Calculated properties

Q: What does transition-state theory on rev-vdW-DF2//r²SCAN+rVV10 (no better than guessing on published processes) give for the initial uptake of bis(cyclopentadienyl)dihydridomolybdenum with no inhibitor on bare Mo(110) versus AlN(0001), with NH2 on three in four of the top Al atoms and NH3 on the rest (precursor at 10 Pa) (remark: this method missed its lab check on sticking probabilities; first steps on ideal surfaces, not a film's selectivity; this approach missed its lab check on selectivity; uptake on Mo(110) may be too high)?
A: The log10 of the uptake selectivity for Mo(110) over AlN (ratio of rates) at 150 °C is 34.7, the log10 of the uptake selectivity for Mo(110) over AlN (ratio of rates) at 250 °C is 28.9 and the log10 of the uptake selectivity for Mo(110) over AlN (ratio of rates) at 350 °C is 25.0.